Computed values

* monoclinic HfO₂, interstitial oxygen (Oᵢ), charge +1, spin 1/2, about C1 symmetry, nucleus: Hf with 7 O at 2.04 to 2.29 Å, 3.58 Å from the atom with the most spin: r²SCAN on HSE06 geometries (remark: the isotropic part lacks core polarization) isotropic hyperfine coupling constant of ¹⁷⁷Hf -5.68 MHz, axial part (A∥ − A_iso)/2 of the ¹⁷⁷Hf hyperfine tensor -0.06 MHz
* HfZrO₄ [Pc], lanthanum-on-hafnium substitution (LaHf), polar orthorhombic phase, Hf and Zr in alternate (001) planes, charge +1, spin 1, about C1 symmetry, nucleus: Hf with 7 O at 2.01 to 2.24 Å, 2.2 Å from the atom with the most spin: r²SCAN on HSE06 geometries (remark: a lower, rearranged state exists; the defect's images may have set the spin's place; the isotropic part lacks core polarization) isotropic hyperfine coupling constant of ¹⁷⁷Hf -10.7 MHz, axial part (A∥ − A_iso)/2 of the ¹⁷⁷Hf hyperfine tensor -0.34 MHz